DFT results

La2Ni2Ga (Cmmm), (110) surface, 11.3 Å film
functional: r2SCAN-L
electron work function: 2.48 eV

cubic NbSi26C27 (#216)
functional: MS-B86bl
remark: doubtful
maximum site-projected spin moment: 0.068 Bohr magnetons